Compound & Space group & Method & Result \\
\hline
alpha-Ta2C & P-3m1 & MACE-MPA-0 (machine-learned potential) & isotropic shear modulus μ (Hill approximation) 130.1 GPa; VRH-averaged elastic modulus E 340.4 GPa; C$_{11}$ 498.2 GPa; C$_{12}$ 178.1 GPa; C$_{13}$ 194.9 GPa; C$_{33}$ 532.2 GPa \\
Ti2In & Cmcm & PET-OMat-S (machine-learned potential) & isotropic shear modulus μ (Hill approximation) 40.80 GPa; VRH-averaged elastic modulus E 107.7 GPa; Γ-point frequency of the computational cell's topmost phonon branch 252.9 1/cm; VRH Poisson's ratio 0.320; aggregate compressional wave velocity V$_{P}$ 4.960 km s⁻¹; isotropic aggregate V$_{S}$ 2.553 km s⁻¹ \\